First-principles data

Q: What does PBE+D2 give for K₆SO₅ (space group P31m) (remark: doubtful: it includes the strain energy of another functional's geometry)?
A: The KS–KO mixing energy (P6̄2m endmembers as reference) is -9.675 meV per atom.